Calculated properties

## dolomite (C$_2$CaMgO$_6$)
r²SCAN results
isochoric specific heat capacity (298 K): 0.832 J/(g K)

## rhombohedral I$_3$O$_9$Sc (R$\bar{3}$)
r2SCAN+rVV10 results
isochoric specific heat capacity (298 K): 0.433 J/(g K)

## monoclinic ClH$_6$N$_2$Tl (C2/c)
r2SCAN+rVV10 results
isochoric specific heat capacity (298 K): 0.495 J/(g K)

## monoclinic CuSbSe$_3$Sr (P2$_1$/m)
r2SCAN+rVV10 results
isochoric specific heat capacity (298 K): 0.285 J/(g K)